Task: estimate the GGA-PBEsol result for the MoZr2B6(10-10) surface (P6/mmm) (9.3 Å film).
Answer: γ_surf 2.85 J m-2